[PBEsol] BaScLiTe3 (P21/m): enthalpy of formation = -1.36 eV/atom